First-principles data

Mo₂Nb₂O₁₁ [Cm] by HSE06 hybrid DFT → calculated energy gap 2.94 eV
Cu₂HfRuS₅ [I-4] by r2SCAN+rVV10 → density ρ 5.94 g/cm3, energy above the lowest-energy combination of other phases 70 meV atom⁻¹, crystal binding energy relative to isolated atoms 4.97 eV/atom, Fermi-level density of states 0.58 per eV per atom
Cu₁₀O₂₉W₈ [Fmm2] by HSE06 hybrid DFT → formation energy per atom -1.58 eV/atom
Mn2Si3O8 [P-4] by r2SCAN meta-GGA → volume per atom 13.5 Å^3/atom